DFT results

With HSE06 (relaxed in HSE06), we obtain for interstitial F in amorphous In-Zn-O with an In/Zn atomic ratio of 1/5 (site of a threefold-coordinated fluoride anion at charge -1, F–Zn distances of 2.06, 2.07 and 2.08 Å, Fermi energy at the conduction band edge, with respect to ½F<sub>2</sub>) (remark: a learned potential made the glass; not checked against measurements; one site in one model) a formation energy (charge -1) of -3.31 eV.